[MACE-MPA-0 (machine-learned potential)] W₂MoGeSi₅ (Cm): wavenumber of the lowest-lying optical phonon at the Brillouin zone centre (negative if imaginary) = 134.5 cm^-1
[MACE-MPA-0 (machine-learned potential)] PdNi (C2/m): wavenumber of the lowest-lying optical phonon at the Brillouin zone centre (negative if imaginary) = 87.14 cm^-1
[PET-OMat-S (machine-learned potential)] BaPbSn₂S₄ (C2/m): wavenumber of the lowest-lying optical phonon at the Brillouin zone centre (negative if imaginary) = 34.01 cm^-1
[MACE-MPA-0 (machine-learned potential)] TiCrN₂ (P4/mmm): wavenumber of the lowest-lying optical phonon at the Brillouin zone centre (negative if imaginary) = 91.93 cm^-1
[SevenNet-0 (machine-learned potential)] TaNbN2 (P-6m2): wavenumber of the lowest-lying optical phonon at the Brillouin zone centre (negative if imaginary) = 131.7 cm^-1
[MACE-MPA-0 (machine-learned potential)] TiNbO₄ (P4̄2₁m): wavenumber of the lowest-lying optical phonon at the Brillouin zone centre (negative if imaginary) = 89.46 cm^-1
[PET-MAD-S 1.6+D3(BJ) (machine-learned potential)] In₄Te₂SeS (Cm): wavenumber of the lowest-lying optical phonon at the Brillouin zone centre (negative if imaginary) = 36.48 cm^-1
[GGA-PBE] ZrPtSi₂ (Pmn2₁): wavenumber of the lowest-lying optical phonon at the Brillouin zone centre (negative if imaginary) = 78.88 cm^-1
[PET-OMat-S+D3(BJ) (machine-learned potential)] As₄P₃I₃ (Cm): wavenumber of the lowest-lying optical phonon at the Brillouin zone centre (negative if imaginary) = 40.17 cm^-1
[MACE-MPA-0 (machine-learned potential)] TiSiO₄ (titanium orthosilicate) (Cmmm): wavenumber of the lowest-lying optical phonon at the Brillouin zone centre (negative if imaginary) = 174.6 cm^-1
[PET-OMAD-S+D3(BJ) (machine-learned potential)] BiSbSe₃ (R3m): wavenumber of the lowest-lying optical phonon at the Brillouin zone centre (negative if imaginary) = 51.99 cm^-1
[MACE-MPA-0+D3(BJ) (machine-learned potential)] W₃MoS₆Se₂ (Cm): wavenumber of the lowest-lying optical phonon at the Brillouin zone centre (negative if imaginary) = 79.68 cm^-1
[MACE-MPA-0 (machine-learned potential)] PtCu₄ (R3̄m): wavenumber of the lowest-lying optical phonon at the Brillouin zone centre (negative if imaginary) = 54.31 cm^-1
[PET-MAD-S 1.6 (machine-learned potential)] NbWSi₄ (P2₁/m): wavenumber of the lowest-lying optical phonon at the Brillouin zone centre (negative if imaginary) = 144.8 cm^-1
[GGA-PBEsol] In₂Al₃P₃As₂ (R3m): wavenumber of the lowest-lying optical phonon at the Brillouin zone centre (negative if imaginary) = 40.54 cm^-1
[LDA] NaNbSeS (P-6m2): wavenumber of the lowest-lying optical phonon at the Brillouin zone centre (negative if imaginary) = 48.56 cm^-1
[GGA-PBEsol] SnSi₂CGe₂ (I4̄m2): wavenumber of the lowest-lying optical phonon at the Brillouin zone centre (negative if imaginary) = 42.21 cm^-1
[PET-OMAD-S (machine-learned potential)] GeSb₂Se₄ (R3̄m) (remark: doubtful: it relaxed to a cell whose proportions differ from the given one's by over 8%): wavenumber of the lowest-lying optical phonon at the Brillouin zone centre (negative if imaginary) = 36.73 cm^-1
[GGA-PBEsol] MgCd₂ZnS₄ (P3m1): wavenumber of the lowest-lying optical phonon at the Brillouin zone centre (negative if imaginary) = 34.88 cm^-1
[GGA-PBE] GaAlB2N4 (P3m1): wavenumber of the lowest-lying optical phonon at the Brillouin zone centre (negative if imaginary) = 134.7 cm^-1, mean high-frequency relative permittivity = 5.189, orientationally averaged refractive index in the long-wavelength limit = 2.278, birefringence n_∥ − n_⊥ relative to the optic axis = 0.033
[PET-OMat-S (machine-learned potential)] FeNiSi2 (P21): wavenumber of the lowest-lying optical phonon at the Brillouin zone centre (negative if imaginary) = 173.1 cm^-1
[MACE-MPA-0 (machine-learned potential)] GaBP₂ (P3m1): wavenumber of the lowest-lying optical phonon at the Brillouin zone centre (negative if imaginary) = 120.7 cm^-1
[PET-OMAD-S (machine-learned potential)] TaV₂Nb₃N₆ (P6̄2m): wavenumber of the lowest-lying optical phonon at the Brillouin zone centre (negative if imaginary) = 189.7 cm^-1
[PET-MAD-S 1.6 (machine-learned potential)] Li₂RhPtGa₄ (R3̄m): wavenumber of the lowest-lying optical phonon at the Brillouin zone centre (negative if imaginary) = 61.04 cm^-1